DFT results

When Zr2Ta3Ga4 (P21/c) is calculated with DFT (r2SCAN), the resistivity times mean free path along worst axis is 33.8 ×10⁻¹⁶ Ω m².